* Cu$_4$Sn$_3$Bi (Pmm2, No. 25): vdW-DF-cx formation energy 0.1 eV/atom
* CsNa$_2$Bi (P$\bar{3}$m1, No. 164), neutral Na vacancy defect (6-fold site), 32-atom supercell, elemental reference states: GGA-PBEsol formation energy 1.3 eV
* Au$_3$Sn$_2$ (Fdd2, No. 43), (010) surface plane, t$_{film}$ = 7.0 Å: TM (remark: doubtful: it includes the strain energy of another functional's geometry) surface energy 0.8 J/m2
* ScGeTe (P4/nmm, No. 129): r2SCAN+SOC (remark: doubtful: it includes the strain energy of another functional's geometry) formation energy -0.9 eV/atom